Calculated properties

| crystal | space group | case | functional | remark | result |
|---|---|---|---|---|---|
| tetragonal ZrTa₂Al₄ | #139 | - | DFT-r2SCAN | - | root-mean-square Fermi velocity 3.96 10⁵ m/s; plasma frequency along a 2.15 eV; plasma frequency along b 2.15 eV; plasma frequency along c 2.41 eV |
| KCrUO6(NO3) | P21/c | - | DFT-r2SCAN | - | density 3.82 g/cm³; energy above competing phases -26 meV/atom; cohesive energy 5.05 eV/atom |
| rhombohedral Ba₃Sc₄O₉ | #166 | wavelength: 589 | HSE06 with independent particles, at long wavelengths | - | long-wave refractive index by independent particles on HSE06's bands 1.97; long-wave birefringence by independent particles on HSE06's bands 0.050 |
| La2Co2Ge2C | C2/m | - | DFT-r2SCAN | - | shear modulus 48 GPa; Young's modulus 123 GPa |
| monoclinic Ba₅YO₆ | #12 | - | r2SCAN+rVV10 | - | elongation of the equilibrium shape 1.03; flatness of the equilibrium shape 1.09; share of the equilibrium shape on its main form of face 58 %; mean surface energy of the equilibrium shape 0.56 J/m²; formation energy of a 5 nm particle -2.839 eV per atom; sphericity of the equilibrium shape 0.86 |
| (102)-oriented tetragonal ZnGa₂SiP₄ surface | #121 | - | DFT-r2SCAN | - | surface energy 0.96 J/m² |
| cubic Mg₂C | #225 | - | HISS | - | calculated band gap by HISS 1.74 eV; calculated excess of the least direct gap over the band gap by HISS 1.12 eV |
| LiRhCu2 | Cmmm | - | DFT-r2SCAN | - | shear modulus 49 GPa; Young's modulus 132 GPa |
| (130)-oriented orthorhombic ZnSc₆S₄ surface | #63 | - | DFT-r2SCAN | on (130), N next to Sc, H to Sc and Zn | energy of NH3's fragments side by side in r2SCAN -2.32 eV |
| monoclinic ordered AgIn₀.₉₃₇₅Ga₀.₀₆₂₅SeS | #5 | - | HSEsol | - | volume 25.2 Å³ per atom |
| tetragonal Ba₂LuO₄ | #139 | - | DFT-r2SCAN | - | density 6.96 g/cm³; energy above competing phases 48 meV/atom; cohesive energy 5.81 eV/atom; states at Fermi level 0.61 per eV per atom |
| Pb16Ti7GeO32 | Cm | - | r2SCANh | - | calculated band gap 3.65 eV |